At the DFT-LDA level, tetragonal CdS2Sn (P4mm) (remark: doubtful) shows a N(E) within ~0.2 eV of E_F of 0.212 states/eV per atom.